| Compound | Space group | System | Functional | WF [eV] |
|---|---|---|---|---|
| TaNb₂Si₂(101) slab | P4/mbm | 12.3 Å thick layer | HSE06 | 3.84 |